formula, case, theory, F-Cl Mayer bond order (additional bond between the two reactants), total Hirshfeld charge on the first reactant's atoms [e], net spin population on the first reactant's atoms
post-reaction complex of the ligand exchange IrF₆ + AlCl₃ → IrClF₅ + AlCl₂F in the gas phase, S = 3/2, ωB97X-D3(BJ), 0.13, -0.43, 1.67